Computed values

Compound & Symmetry & Case & Theory & Remark & Ionization potential [eV] \\
\hline
α-strontium orthophosphate & - & (10-11) surface, outermost layer a half layer of Sr, subsurface Sr and O, from the bulk band edges & HSE06 & - & 5.56 \\
ordered CuGaTe1.5Se0.5 & No. 5 & (11-1) surface, outermost layer CuTe, subsurface GaTe, from the bulk band edges & r2SCAN+rVV10 & - & 4.80 \\
CrMoF6 & R-3 & (01-12) surface, ending in F over 2 F, from the bulk band edges & HSE06 & - & 8.28 \\
iron mononitride (FeN) & No. 216 & (111) surface, outermost layer N, subsurface Fe, from the bulk band edges & r²SCAN & - & 6.10 \\
Li3LaAs2 & P-3m1 & (01-12) surface, ending in As over Li, from the bulk band edges & r²SCAN & - & 4.19 \\
MgK6O4 & No. 186 & (10-10) surface, outermost layer K, subsurface 2 K, from the bulk band edges & HSE06 & The ionisation energy lies outside the usual range, so it may be wrong & 2.21 \\
SrVO6P & No. 14 & (010) surface, outermost layer O, subsurface Sr, O and O, from the bulk band edges & r²SCAN & - & 6.93 \\
CaTi2O4-type magnesium chromite & - & (131) surface, outermost layer a half layer of O, subsurface a half layer of MgO, a half layer of Cr2O, a half layer of MgO, a half layer of O and O, from the bulk band edges & HSE06 & - & 5.61 \\